## Rb$_2$SeF$_4$Br$_2$ in I4/mmm, tetragonal, neutral $\mathrm{V_{Br}}$, cell size N$_{atoms}$ = 36
PBE0 results
theoretical gap between filled and empty levels: 2.592 eV
net spin moment of the cell: 1 μB
largest spin moment on one atom: 0.281 μB

## ordered Mg$_{0.5}$Zn$_{2.5}$Pd in C2/m, monoclinic
r2SCAN results
remark: doubtful: the k-mesh, or the interpolation on it, may be too coarse
lattice constant a: 10.33 Å

## HfAuIn in P$\bar{6}$m2, hexagonal, (11$\bar{2}$0) face, film 7.0 angstroms in thickness
BEEF-vdW results
density of states within about 0.2 eV of the Fermi level: 0.863 states/eV per atom

## LaAuZn2In in I-4m2, Mg substituting for In, 1 in 5
r2SCAN+rVV10+SOC results
density of states within about 0.4 eV of the Fermi level: 0.603 states/eV per atom

## MgCdSSe in P3m1, trigonal, $\mathrm{Sb_{S}}$ (site 3 of 3), site fraction 1/9
r2SCAN results
substitution energy: 3.60 eV

## stishovite (SiO2) in P42/mnm, neutral Si vacancy, 24-atom cell
PBEsol+D3(BJ) results
remark: doubtful: the moment doesn't fit the electron count, so bands are partly filled on this k-mesh
net spin moment of the cell: 3.108 μB
largest spin moment on one atom: 0.450 μB

## TiMn$_7$In in Imm2, orthorhombic
MACE-MPA-0 (machine-learned potential) results
remark: doubtful: it relaxed to a cell whose proportions differ from the given one's by over 8%
shear modulus (Hill average): 55.76 GPa
Young's modulus (Hill average): 146.1 GPa
highest zone-centre vibration of the computed cell: 237.3 cm⁻¹
energy of mixing from Ti8In and Mn8In in the I4/mmm structure: -48.91 meV/atom
Poisson's ratio (Hill average): 0.310
longitudinal speed of sound in a polycrystal: 5.023 km/s

## β-cobalt aluminide
HSE06 results
density of states within about 0.4 eV of the Fermi level: 0.265 states/eV per atom

## GaTaO4 in Pbcn, (010) surface, 11.6 Å film
HISS results
electron affinity: 3.17 eV

## CsCl-type cesium auride, $\mathrm{Zn_{Au}}$, site fraction 1/16
PBEsol results
remark: doubtful
substitution energy: 1.06 eV

## In$_3$Ga$_2$Al$_2$As$_7$ in I$\bar{4}$m2, tetragonal
PBEsol results
lattice constant a: 4.132 Å
lattice constant c: 40.94 Å

## MgAuIn in F$\bar{4}$3m, cubic, $\mathrm{Sn_{In}}$, site fraction 1/16
PBEsol results
remark: doubtful
density of states within about 0.4 eV of the Fermi level: 0.428 states/eV per atom

## MgNbCo$_2$ in Fm$\bar{3}$m, cubic, (110) face, film 6.3 angstroms in thickness
HISS results
theoretical band gap: 0.00 eV

## Pt$_5$Al in P4/mmm, tetragonal, (110) face, film 9.8 angstroms in thickness
MACE-MPA-0 (machine-learned potential) results
surface energy: 1.80 J/m²

## TaNb$_2$W$_5$ in I4/mmm, tetragonal, neutral $\mathrm{V_{Nb}}$, cell size N$_{atoms}$ = 32
MS0 results
density of states within about 0.4 eV of the Fermi level: 0.614 states/eV per atom

## K$_2$SnBr$_4$ in C2/m, monoclinic, (110) face, film 8.1 angstroms in thickness
HISS results
theoretical smallest direct gap: 4.199 eV